First-principles data

a near-interface N dangling bond back-bonded to three Ga atoms in Al2SiO5/GaN(0001) (1.1 Å into the GaN from interface 2, the N face, (000-1), of GaN against Al2SiO5, total charge +1, reaction: among the atoms of N-H + H on an anion, a step that breaks N-H and O-H and forms N-H and O-H) was studied in DFT (r2SCAN) (remark: one path at one site in one model; the reactants have a lower arrangement; not checked against measurements), where its E(initial) − E(neutral DB) − E(H2, gas) − E(hole at GaN VBM) equals -3.59 eV.